Computed values

V_O near the orthorhombic HfO2(100)/amorphous SiO2 interface, interface 2, depth 3.3 Å into a-SiO2, 2 silicon neighbors by DFT-HSE06 (remark: one site in one model; shallow levels aren't counted) -> favoured charge state with the Fermi level at the valence band edge of orthorhombic HfO2 2 e, stable charge state with the Fermi level at the CBM of orthorhombic HfO2 0.00 e